Computed values

BaSnTeO6 (space group P-6c2); DFT-PBEsol; energy of formation: -1.85 eV per atom